* tetragonal Ti4TaGe3 (I4/mcm), neutral vacancy on the germanium sublattice (V_Ge) (next to 2 Ta and 8 Ti), 32-atom cell: r2SCAN mean outward shift of the defect site's first shell of neighbours -0.035 Å, largest shift of a host atom 0.187 Å